Calculated properties

Formula & Space group & System & Theory & Remark & Formation energy [eV] \\
\hline
ScTiN & Pnma & neutral Va$_{\mathrm{N}}$, 24-atom supercell, elemental reference states & hybrid DFT (HSE06) & doubtful: it includes the strain energy of another functional's geometry & 4.6 \\
Ta$_{3}$Ru$_{4}$Cu & Pmmm & neutral Cu$_{\mathrm{Ta}}$ (8-fold site), 32-atom supercell, elemental reference states & DFT-PBEsol & - & 0.9 \\
Sr4Zn3Ge & Pmm2 & neutral Zn vacancy (site 1 of 3), 32-atom cell, from the pure elements & vdW-DF & doubtful: it includes the strain energy of another functional's geometry & 1.1 \\
In$_{5}$Al$_{3}$PSb$_{7}$ & Pm & neutral Va$_{\mathrm{Sb}}$ (site 2 of 7), 32-atom supercell, elemental reference states & r2SCAN+SOC & doubtful: it includes the strain energy of another functional's geometry & 2.8 \\
Zn2PBr & I-42d & neutral P-on-Br antisite, 32-atom cell, from the pure elements & DFT-PBEsol & - & 2.8 \\
AuSbS$_{2}$ & P$\bar{1}$ & neutral Sb$_{\mathrm{S}}$ (2-fold site), 32-atom supercell, elemental reference states & DFT (r2SCAN) & doubtful: it includes the strain energy of another functional's geometry & 1.7 \\
Sc$_{5}$As$_{3}$ & P6$_{3}$/mcm & neutral Va$_{\mathrm{Sc}}$ (8-fold site), in the scandium-rich limit, using a cell of 48 atoms & PET-OMAD-S (machine-learned potential) & - & 1.2 \\
Ga$_{4}$AlAsSb$_{4}$ & Imm2 & neutral Va$_{\mathrm{Ga}}$ (site 1 of 4), 30-atom supercell, elemental reference states & MACE-MPA-0 (machine-learned potential) & - & 1.8 \\
Y$_{8}$GaTe$_{4}$S$_{3}$ & R$\bar{3}$m & neutral N$_{\mathrm{i}}$, 32-atom supercell, elemental reference states & DFT-PBEsol & - & -0.9 \\
Ru$_{2}$NiCuAl$_{2}$ & P4mm & neutral Ni$_{\mathrm{Al}}$ (8-fold site), 24-atom supercell, elemental reference states & DFT-PBEsol & - & 1.6 \\
Ga$_{6}$AlN$_{7}$ & Cm & neutral Ga$_{\mathrm{N}}$ (site 2 of 7), 28-atom supercell, elemental reference states & MACE-MPA-0 (machine-learned potential) & - & 5.2 \\
PbCdSnS$_{3}$ & P3m1 & neutral Cd$_{\mathrm{Pb}}$, 24-atom supercell, elemental reference states & DFT-PBEsol & - & 0.1 \\
Ni$_{2}$HfGe$_{2}$ & I4/mmm & neutral Ge$_{\mathrm{Ni}}$, 25-atom supercell, elemental reference states & PET-OMat-S (machine-learned potential) & - & 2.2 \\
TaAs$_{2}$ & C2/m & neutral Va$_{\mathrm{As}}$ (8-fold site), in the tantalum-rich limit, using a cell of 36 atoms & PET-OMat-S+D3(BJ) (machine-learned potential) & - & 2.3 \\
HfFeCo$_{4}$ & F$\bar{4}$3m & neutral H$_{\mathrm{i}}$, 24-atom supercell, elemental reference states & hybrid DFT (HSE06) & doubtful: it includes the strain energy of another functional's geometry & -0.1 \\
SnGeSi$_{14}$ & R3m & neutral Va$_{\mathrm{Si}}$ (site 14 of 14), 48-atom supercell, elemental reference states & r2SCAN+rVV10 & - & 1.7 \\
CaMg$_{2}$AsSb & P3m1 & neutral Mg$_{\mathrm{i}}$, 45-atom supercell, elemental reference states & SevenNet-0 (machine-learned potential) & - & 0.7 \\
Y8Te & P-62m & neutral Te interstitial, 27-atom cell, Y-rich & DFT (LDA) & doubtful: it includes the strain energy of another functional's geometry & 0.5 \\
WMo3S6Te2 & P-6m2 & neutral Mo vacancy (next to 6 S), 36-atom cell, from the pure elements & MACE-MPA-0 (machine-learned potential) & doubtful: it includes the strain energy of another functional's geometry & 5.3 \\
Sr$_{2}$PdCuAs$_{2}$ & P$\bar{6}$m2 & neutral Pd$_{\mathrm{Cu}}$, 24-atom supercell, elemental reference states & DFT (r2SCAN) & doubtful & -0.3 \\
Ir2CuZn5 & I4/mmm & neutral Zn vacancy (next to 4 Ir and 8 Zn), 32-atom cell, from the pure elements & r2SCAN+SOC & - & 0.9 \\
PtAgCuAl$_{9}$ & P4mm & neutral Pt$_{\mathrm{Cu}}$, 48-atom supercell, elemental reference states & r2SCAN+SOC & doubtful: it includes the strain energy of another functional's geometry & -1.8 \\
InAl$_{5}$P$_{2}$As$_{4}$ & Pm & neutral O$_{\mathrm{i}}$, 24-atom supercell, elemental reference states & DFT (r2SCAN) & - & -2.1 \\
Ba$_{2}$Pt$_{3}$AuGa$_{4}$ & P$\bar{4}$m2 & neutral Va$_{\mathrm{Pt}}$ (5-fold site), 30-atom supercell, elemental reference states & hybrid DFT (HSE06) & doubtful: it includes the strain energy of another functional's geometry & 2.0 \\